First-principles data

HZO (Pc), pair made of a scandium-on-hafnium substitution and a tantalum-on-hafnium substitution, polar orthorhombic phase, Hf and Zr in alternate (001) planes, charge +1, spin 1/2, about C1 symmetry, nucleus: O with 2 Hf at 2.04 to 2.22 Å and 1 Zr at 2.15 Å, 2.56 Å from the atom with the most spin by PBEsol on HSE06 geometries -> ¹⁷O isotropic hyperfine coupling constant -10.8 MHz, ¹⁷O anisotropic HFCC A_aniso (A∥ = A_iso + 2A_aniso) -22.4 MHz, ¹⁷O quadrupolar coupling constant CQ 1.88 MHz, atomic spin population (Voronoi partitioning) 0.143 electrons
trimolybdenum silicide (Pm3̄n), Sn dissolved, element-rich limits at μi = μi(pure element) or where a vacancy formation energy reaches zero, other compounds neglected by PBEsol on r2SCAN geometries (remark: the same calculation in r2SCAN missed its lab check; this route is in doubt) -> Q (V_Mo mechanism, equilibrium, Mo-rich, from the most stable site) 7.07 eV, equilibrium activation energy Q for diffusion via Mo vacancies in the Si-rich limit, measured from its lowest-energy site 4.60 eV